crystal & symmetry & method & conduction-band effective mass [m0] \\
\hline
MgZnSn2O6 (magnesium zinc tin oxide) & R3 & mBJ & 0.35 \\